Calculated properties

Crystal  Symmetry  Case  Method  Result
Ba₄Y₂Co₆O₁₃  Fmmm  -  PBE+U  formation energy -2.3 eV per atom
GaAl₂N₂P  P2₁  uniaxially strained by +3% along [100], zero transverse strain  HSE06@PBE  calculated smallest direct gap 3.368 eV